First-principles data

Task: estimate the r2SCAN result for Zn incorporated on the Ga sublattice adjacent to B incorporated on the Ga sublattice in wurtzite gallium(III) nitride (space group #186) (charge -1, C1 symmetry, local vibrational mode: the 5th highest of 8, mainly a stretch of N-B, in a phonon gap) (remark: its lab check passed, but had no case like this).
Answer: harmonic vibrational frequency 514 cm^-1, harmonic LVM frequency for ¹⁰B instead of ¹¹B at the defect B site 521 cm^-1 and harmonic vibrational frequency with one ¹⁴N atom 1.70 Å from the defect's B replaced by ¹⁵N 507 cm^-1